r2SCAN meta-GGA run on monoclinic Ga2O3, V_O, threefold (two tetrahedral Ga neighbors) O site, neutral (remark: a lower structure may have been missed; this charge state may not be the stable one) finished: radial distance r from the vacancy site to each of the 2 nearest Ga atoms = 1.60 angstrom, distance from the vacancy to the 3rd nearest Ga atom = 2.09 angstrom